First-principles data

| Crystal | Symmetry | Case | Theory | Remark | Result |
|---|---|---|---|---|---|
| α-ThCl4 | - | - | hybrid DFT (HSE06) | - | computed band gap 5.42 eV |
| Y4ScAs5 | I4/m | Ca_Sc defect, 1/4 substitution | DFT (r2SCAN) | - | substitution energy 0.63 eV |
| Ti4Ru2NiPtBi4 | I-4 | - | DFT (LDA) | doubtful: it includes the strain energy of another functional's geometry | energy of mixing from Ti2RuNiBi2 and Ti2RuPtBi2 in the I-42d structure -1.267 meV/atom |
| Hf3ZrS7Te | P3m1 | Bi substituting for Zr, 1 in 4 | DFT (LDA) | - | density of states within about 0.4 eV of the Fermi level 0.130 states/eV per atom |
| CaHf3N4 | P63/mmc | Nb substituting for Ca, 1 in 6 | DFT (r2SCAN) | - | substitution energy 1.81 eV |
| Cu2Al | P-3m1 | (10-10) face, d_slab = 10.7 Å | hybrid DFT (HSE06) | - | work function 4.46 eV |
| Ti3NSe | Cmcm | S_Se defect, 1/6 substitution | DFT-PBEsol | - | substitution energy -0.81 eV |
| HfTi4C2N3 | C2/m | - | hybrid DFT (HSE06) | doubtful: it includes the strain energy of another functional's geometry | formation energy -1.53 eV per atom |
| MgCr4S8 | R-3m | Ti substituting for Cr (site 2 of 2), 1 in 8 | DFT (r2SCAN) | - | lattice constant a 6.988 Å; lattice constant c 17.04 Å; mean distance from the doped site to its 6 nearest neighbours 2.435 Å; change in volume per atom 0.603 % |
| TiMoSiGe | Pmm2 | - | hybrid DFT (HSE06) | - | density of states within about 0.4 eV of the Fermi level 0.431 states/eV per atom |
| Hf6CuTe2 | - | thin (10-10)-oriented layer, ~13 Å thick, indexed on the ordered crystal's axes, outermost Hf replaced by Sn | HISS | - | computed band gap 0.00 eV |
| LiScPdGe | F-43m | - | HSEsol | - | computed smallest direct gap 1.329 eV |